formula	space group	system	method	remark	result
H4MnO2Cl2	C2/m, no. 12	-	revTPSS	not the ground state	largest atomic spin magnetic moment 4.465 Bohr magnetons
platinum nickel silicide PtNiSi2	Pmn21, no. 31	(100) surface, 5.3-Å-thick slab	PBE	-	DOS within ~0.2 eV of E_F 0.464 states/eV per atom